crystal  case  functional  remark  nearest-neighbour P–Cu spacing (minimum) [Å]  phosphorus solute charge by Bader partitioning [e]  extra boundary-normal displacement of the grains compared with the clean boundary (positive = expansion) [Å]
fcc Cu Σ27 (115)[1-10] STGB with P  substituting for Cu, 1.0 solute atoms per nm²  DFT-r2SCAN  may depend on the cell's size  2.43  -0.56  -0.01